| Crystal | Symmetry | Method | Density of states at the Fermi level [per eV per atom] |
|---|---|---|---|
| monoclinic Sc₂Zr₄In₃ | #12 | r2SCAN | 0.70 |
| tetragonal Sc₄PS₃ | #139 | r2SCAN | 0.40 |
| cubic UPuFeIr | #216 | r2SCAN | 0.86 |
| tetragonal Sc₂MgTiN | #123 | r2SCAN | 0.58 |
| orthorhombic Ti₆IrGa₅ | #71 | r2SCAN | 0.65 |
| orthorhombic NiAuSn | #62 | r2SCAN | 0.43 |
| hexagonal Y₆NiAl₂ | #189 | r2SCAN | 0.72 |
| tetragonal Ca₆ZnIn | #139 | r2SCAN | 0.65 |
| YMn2Si2C | P4/mmm | r2SCAN | 0.33 |
| Hf3Pd3Al2 | P63/mcm | r2SCAN | 0.50 |
| orthorhombic Ir₂SnSb | #26 | r2SCAN | 0.23 |
| Cu3GeS4 | Pmn21 | r2SCAN | 0.51 |